Nb-doped 2H-MoSe2 (P63/mmc) with 4.17% of Mo sites substituted (6.7×10²⁰ cm⁻³), layered bulk crystal, periodic neutral dopants, pristine r2SCAN+rVV10 cell, no SOC by TASK on r²SCAN+rVV10 geometries (remark: not checked against measurements) -> Fermi level depth below the valence band maximum (undoped host, rigid-band approximation, same hole concentration) 0.305 eV, DOS at the Fermi level in the rigid-band approximation (undoped host, same hole density) 3.7e+21 per eV per cm³
Ge (Fd-3m) with In on 1.56% of the Ge sites (6.8×10²⁰ cm⁻³), periodic array of neutral dopants, at the undoped r2SCAN lattice, no spin-orbit coupling, conduction band edge taken at L by DFT (r2SCAN) (remark: not checked against measurements) -> valence band maximum relative to the Fermi level 0.313 eV, depth of the Fermi level below the CBM 0.691 eV
Nb-doped 2H-WS2 (P63/mmc) with 2% of W sites substituted (3.7×10²⁰ cm⁻³), layered bulk crystal, periodic neutral dopants, pristine r2SCAN+rVV10 cell, no SOC by r²SCAN on r²SCAN+rVV10 geometries (remark: not checked against measurements) -> Fermi level depth below the valence band maximum (undoped host, rigid-band approximation, same hole concentration) 0.268 eV, DOS at the Fermi level in the rigid-band approximation (undoped host, same hole density) 2.1e+21 per eV per cm³